DFT results

Calculations on GaN (space group P63mc) doped with 2.7×10²¹ cm⁻³ Sc (6.25% of the Ga sublattice) (periodically doped with neutral impurities, r2SCAN cell parameters from before doping, excluding SOC) with LAK on r²SCAN geometries (remark: not checked against measurements) yield an impurity scattering potential for electrons (rms matrix element times cell volume) at q = 0.61 Å⁻¹ and 1.21 eV from the conduction band edge of 10 eV Å³.